When S on the O site complexed with S on the O site in monoclinic hafnium dioxide is calculated with HSE06 (remark: a level of S_O–S_O may be missing; shallow levels aren't counted), the lowest stable charge state q_min is -1 e.

When C on the Si site in alpha-quartz silicon dioxide is calculated with HSE06 (remark: some electrons of C_Si(-2) may be the host's own; the host may rearrange around C_Si(-2); shallow levels aren't counted), the lowest stable charge state q_min is -2 e.

We ran HSE06 on Nb on Zr's site next to interstitial F in monoclinic ZrO2 in P21/c (remark: Nb_Zr–F_i can rearrange into a lower defect; shallow levels aren't counted) and found that its lowest stable charge state q_min is -2 e.

We ran HSE06 on Sr on Hf's site next to Ta on Hf's site in HfZrO4 in Pc (an ordered alloy) (remark: Sr_Hf–Ta_Hf(-6) can rearrange into a lower defect; some electrons of Sr_Hf–Ta_Hf(-6) may be the host's own; Sr_Hf–Ta_Hf(-6) may not be converged; shallow levels aren't counted) and found that its lowest stable charge state q_min is -6 e.